- LaNb3O9 in C2/m: r2SCAN meta-GGA calculated density 5.07 g/cm3, signed distance to the hull of all other phases (positive above) 26 meV per atom, cohesive energy Ec 6.87 eV per atom
- BaSc31Se32 in P4/mmm: r2SCAN meta-GGA calculated density 5.06 g/cm3, signed distance to the hull of all other phases (positive above) 61 meV per atom, cohesive energy Ec 5.04 eV per atom, density of states at the Fermi level 0.60 per eV per atom
- Li7Nb9O18 in P-62m: r2SCAN meta-GGA calculated density 5.53 g/cm3, signed distance to the hull of all other phases (positive above) 51 meV per atom, cohesive energy Ec 6.12 eV per atom, density of states at the Fermi level 0.12 per eV per atom
- Hf3Os4Ga2 in I4/mmm: r2SCAN meta-GGA calculated density 16.46 g/cm3, signed distance to the hull of all other phases (positive above) -1 meV per atom, cohesive energy Ec 6.96 eV per atom, density of states at the Fermi level 0.05 per eV per atom
- Hf2CS2 in P-3m1: r2SCAN meta-GGA calculated density 7.74 g/cm3, signed distance to the hull of all other phases (positive above) 111 meV per atom, cohesive energy Ec 6.69 eV per atom, density of states at the Fermi level 0.14 per eV per atom
- HgCd in P6_3/mmc: r2SCAN+rVV10 calculated density 11.54 g/cm3, signed distance to the hull of all other phases (positive above) 16 meV per atom, cohesive energy Ec 1.03 eV per atom, density of states at the Fermi level 0.29 per eV per atom
- Hf3Hg2N2 in R-3m: r2SCAN meta-GGA calculated density 14.52 g/cm3, signed distance to the hull of all other phases (positive above) 72 meV per atom, cohesive energy Ec 5.32 eV per atom, density of states at the Fermi level 0.41 per eV per atom
- TaNi12Si3 in Im-3m: r2SCAN meta-GGA calculated density 9.30 g/cm3, signed distance to the hull of all other phases (positive above) 23 meV per atom, cohesive energy Ec 5.25 eV per atom, density of states at the Fermi level 0.28 per eV per atom
- CuV2O6 in P-1: r2SCAN+U calculated density 3.92 g/cm3, signed distance to the hull of all other phases (positive above) -6 meV per atom
- KZr2N2Se2 in R-3m: r2SCAN meta-GGA calculated density 5.08 g/cm3, signed distance to the hull of all other phases (positive above) 129 meV per atom, cohesive energy Ec 5.39 eV per atom, density of states at the Fermi level 0.33 per eV per atom
- BaSnO in P4/nmm: r2SCAN+rVV10 calculated density 6.31 g/cm3, signed distance to the hull of all other phases (positive above) 221 meV per atom, cohesive energy Ec 4.55 eV per atom, density of states at the Fermi level 0.29 per eV per atom
- NaCuReCl6 in P21: r2SCAN+rVV10 calculated density 3.91 g/cm3, signed distance to the hull of all other phases (positive above) 35 meV per atom, cohesive energy Ec 3.47 eV per atom
- Pb3NdAlTi3O12 in Cm: r2SCAN meta-GGA calculated density 7.31 g/cm3
- Na2CaMn2GeV2O12 in I4_1/acd: r2SCAN meta-GGA calculated density 4.02 g/cm3, cohesive energy Ec 5.33 eV per atom
- HfTaCN in P6_3mc: r2SCAN meta-GGA calculated density 14.07 g/cm3, cohesive energy Ec 7.99 eV per atom, density of states at the Fermi level 0.01 per eV per atom
- Cr17FeSi36 in P4/mmm: r2SCAN meta-GGA calculated density 5.17 g/cm3, signed distance to the hull of all other phases (positive above) 17 meV per atom, cohesive energy Ec 4.55 eV per atom, density of states at the Fermi level 0.11 per eV per atom
- HfTi2SbN2 in P6_3/mmc: DFT (PBEsol) calculated density 8.88 g/cm3, signed distance to the hull of all other phases (positive above) 113 meV per atom, density of states at the Fermi level 0.64 per eV per atom
- CoGeTe in Pc: r2SCAN meta-GGA calculated density 7.92 g/cm3, cohesive energy Ec 3.67 eV per atom, density of states at the Fermi level 0.035 per eV per atom
- W3Al5B in Cmcm: r2SCAN meta-GGA calculated density 9.24 g/cm3, signed distance to the hull of all other phases (positive above) 130 meV per atom, cohesive energy Ec 5.45 eV per atom, density of states at the Fermi level 0.60 per eV per atom
- GdBiO3 in P2_1/m: r2SCAN meta-GGA calculated density 8.58 g/cm3, signed distance to the hull of all other phases (positive above) 34 meV per atom, cohesive energy Ec 5.47 eV per atom
- Na3Ti14N18 in P-31m: r2SCAN meta-GGA calculated density 4.50 g/cm3, cohesive energy Ec 6.07 eV per atom, density of states at the Fermi level 0.273 per eV per atom
- Ba2(SO4)2·H2O in P3_121: r2SCAN meta-GGA calculated density 3.59 g/cm3, signed distance to the hull of all other phases (positive above) 44 meV per atom, cohesive energy Ec 4.78 eV per atom
- GeSBrCl in Pna2_1: r2SCAN meta-GGA calculated density 2.91 g/cm3, signed distance to the hull of all other phases (positive above) 6 meV per atom, cohesive energy Ec 3.07 eV per atom
- Ca4Mg3Zn8Os(CO3)16 in R-3, no spin: r2SCAN meta-GGA calculated density 3.96 g/cm3, cohesive energy Ec 5.49 eV per atom